DFT results

According to r²SCAN, Al1 Co2 Cu2 Ta1 in Imm2 has a mean Cu–neighbor distance (6 nearest neighbors) of 2.341 Å.
At the PET-OMat-S (machine-learned potential) level, the (110) Ge4 Hf1 Ti1 surface in C2/m (slab thickness = 8.9 Å) shows a surface energy γ of 1.01 J/m^2.